DFT results

O(2×2)/Ru(0001) surface with hcp-site O at 1/4 ML coverage, surface Ru atom (bonded to O and 9 Ru, and to Ru of the adsorbate; 1.1 Å below the adsorbate-free surface's top heavy atom) beside the adsorbed product of the step RuCp2 → Ru(C5H5)* + C5H5*, coverage 0.99 per nm² by r2SCAN on r2SCAN+rVV10 geometries (remark: the product may have lower forms) => ground-state partial charge on Ru from Bader analysis 0.19 e, final-state Bader charge of Ru, including the core-hole charge -0.13 e